Q: What does RPBE//r2SCAN+rVV10 give for the etch step (*O)2SiF2 + CF4(g) → (*O)SiF3 + *OCF3 (CF4 breaking the Si-O back bond; once the site has reacted with 1 HF) on a-SiO2 with 4.1 surface OH sites per nm² (Si site, starting coordination 2 F (1.57, 1.58 Å) + 2 O (1.60, 1.61 Å), rupture of the 1.61 Å bond, lateral cell area 1.45 nm²) (remark: r2SCAN+rVV10 missed its lab check on barriers; one patch of a glass that a learned potential made; one site of one small amorphous model; the surface is metastable, as it has a lower form)?
A: The activation barrier (from the adsorbed state) is 2.99 eV, the transition-state energy (relative to the separated reactants) is 3.45 eV, the reverse barrier is 3.42 eV and the overall barrier (largest rise from any state to a later one) is 3.45 eV.

Task: estimate the r2SCAN result for a Σ = 11 (554)/(-1-18) asymmetrical tilt boundary about the [1-10] axis in f.c.c. aluminum (remark: not checked against measurements).
Answer: work of separation 1.63 J/m²

Q: What does r2SCAN+rVV10//rev-vdW-DF2 give for the reaction CHCHCCCHCHCC* → CCCHCHCC* + C2H2* on Al/Ir-terminated IrAl(110) (remark: the same calculation in rev-vdW-DF2 missed its lab check)?
A: The activation barrier from the adsorbed reactant is 1.46 eV.

Q: What does r2SCAN-D4//ωB97X-D3(BJ) give for the gas-phase dissociative electron attachment e⁻ + RuMeCl → RuMe + Cl⁻ (remark: not checked against measurements; a ground state's spin is unsure)?
A: The thermochemical threshold energy at 0 K is 0.25 eV.

Task: estimate the r2SCAN result for an In atom (with a share of the trapped electrons; neighbours O at 2.18, 2.18, 2.27 and 2.27 Å; H at 2.28 Å; nearest metal Zn at 2.86 Å; 1.87 Å from the defect) at an O vacancy holding one H (charge -1; as H on metal; the missing O was bonded to 1 In, 1 Ga and 1 Zn; nearest metals In at 1.9 Å, Ga at 2.1 Å, Zn at 2.1 Å, Ga at 2.8 Å and Ga at 3.2 Å) in InGaZnO4 (amorphous) (remark: not checked against measurements; a learned potential made the glass; it may ionize in a larger cell; metals trap two of the electrons, and in HSE06 such forms are almost never as stable as charge +1; without the cell's charged background, about 0.2 eV higher per unit of positive charge; with the core hole its sign may differ).
Answer: initial-state In 1s binding-energy shift (relative to its element's mean in the defect-free film) -0.14 eV and initial-state In 1s binding-energy shift (relative to the same atom without the defect) 0.07 eV

Task: estimate the harmonic transition-state theory on rev-vdW-DF2 result for decomposition of adsorbed CH3N(CH)NH2 to adsorbed CH3NCH and adsorbed NH2 on the Ru(0001) surface (remark: this method missed its lab check on barriers).
Answer: log10 of the forward rate constant in s⁻¹ (200 °C) 11.5, log10 of the forward rate constant in s⁻¹ (300 °C) 11.9, log10 of the forward rate constant in s⁻¹ (400 °C) 12.1 and log10 of the backward rate constant in s⁻¹ (300 °C, per site at unit coverages) -3.9

Task: estimate the B2GP-PLYP-D3(BJ)//ωB97X-D3(BJ) result for the gas-phase EI fragmentation pathway TiF2Cl2 + e⁻ → TiF2Cl + Cl⁺ + 2e⁻ (remark: not checked against measurements).
Answer: thermochemical threshold energy at 0 K 16.88 eV

Task: estimate the r2SCAN + T-matrix and Boltzmann transport result for Ga incorporated on the Sn sublattice in rutile tin dioxide ([defect] = 1×10²⁰ cm⁻³, q = -1, ignoring scattering from mobile carriers) (remark: this method missed its lab check on dopants that give free carriers; the defect's scattering is probably a little low).
Answer: mean phonon-defect scattering rate (1.5 THz) 0.39 ns⁻¹, mean phonon-defect scattering rate (2 THz) 1.2 ns⁻¹, mean phonon-defect scattering rate (3 THz) 7.0 ns⁻¹, mean phonon-defect scattering rate (4 THz) 28 ns⁻¹, mean phonon-defect scattering rate (6 THz) 17 ns⁻¹ and mean phonon-defect scattering rate (8 THz) 26 ns⁻¹

Q: What does r2SCAN + Landauer transport give for Cl at the interface of a Σ13 (431)[-111] symmetric tilt bicrystal of fcc Cu (solute in place of Cu, solute density per area 3.07 nm⁻²) (remark: this method missed its lab check on pure metals' clean boundaries; may not be converged)?
A: The specific resistance added to the clean boundary's is 0.484 fΩ m², the specific resistance is 0.626 fΩ m², the mean electron reflection probability is 41.9 % and the Landauer conductance per area is 0.6700 ×10¹⁵ S/m².

Task: estimate the r2SCAN ΔSCF on r2SCAN+rVV10 geometries result for a C atom (bonded to 3 F and C; C-F 1.33 to 1.38 Å, C-C 1.51 Å) of intact adsorbed hexafluoroacetylacetone (enol) on amorphous HfO2 with 6.7 OH per nm² (coverage 0.84 per nm²) (remark: not checked against measurements; one small patch, and a learned potential made the glass; at best metastable, as a reacted form is lower; a bond of the surface opens; less sure, as electrons probably drifted into a level that the hole pulls down).
Answer: core-level C 1s binding-energy shift (relative to C bonded to 3 F and C in gaseous Hhfac, 1.32, 1.34, 1.35 and 1.54 Å from its heavy neighbours) -1.25 eV and final-state (screening) part of the C 1s shift (relative to C bonded to 3 F and C in gaseous Hhfac, 1.32, 1.34, 1.35 and 1.54 Å from its heavy neighbours) -1.17 eV

Q: What does LAK on r2SCAN geometries give for an O atom (bonded to 1 In and 3 Zn; 2.66 Å from the defect) at an O vacancy holding two H (charge 0; as two H on metals; the missing O was bonded to 2 In and 2 Zn; nearest metals Zn at 1.9 Å, In at 2.1 Å, In at 2.2 Å, Zn at 3.0 Å and Zn at 3.3 Å) in amorphous In-Zn oxide (In:Zn = 1:2) (remark: such values missed their lab check; a learned potential made the glass)?
A: The quadrupole coupling C_Q of ¹⁷O is 1.34 MHz.

Task: estimate the ωB97M-V//ωB97X-D3(BJ) result for gaseous SnMe(OMe)2 (name: dimethoxo(methyl)tin) (remark: not checked against measurements).
Answer: vertical ionization energy 7.98 eV, adiabatic ionization energy 7.01 eV, vertical electron affinity 1.75 eV, adiabatic electron affinity 2.45 eV and anion vertical detachment energy 2.92 eV

Task: estimate the rev-vdW-DF2 result for the reaction Al(CH3)3* + TiBr4* → Al(CH3)3Br* + TiBr3* on Al-terminated Al3Ti(110) (remark: this method puts whole depositions too far uphill; the program warned about an electronic state).
Answer: reaction energy (each species adsorbed separately) 0.50 eV

Task: estimate the PBEsol result for 2-atom W cluster on CH3-covered Si(111) with full coverage of one CH3 on each top-layer Si atom (minimum-energy configuration found, non-reacted with the surface) (remark: the same calculation in r2SCAN+rVV10 missed its lab check; rests on an intact structure that is metastable against reacting with the surface).
Answer: binding energy per atom against isolated adatoms (positive if bound) 2.85 eV and energy to detach one atom as an isolated adatom 5.70 eV

Q: What does B2GP-PLYP-D3(BJ)//ωB97X-D3(BJ) give for the gas-phase dissociative electron attachment e⁻ + SnClBr2 → SnClBr + Br⁻ (remark: not checked against measurements)?
A: The thermochemical threshold energy at 0 K is -1.90 eV.

Task: estimate the B2GP-PLYP-D3(BJ)//ωB97X-D3(BJ) result for gaseous HfCpMe (name: (cyclopentadienyl)(methyl)hafnium) (remark: not checked against measurements).
Answer: vertical ionization energy 6.30 eV and adiabatic ionization energy 5.97 eV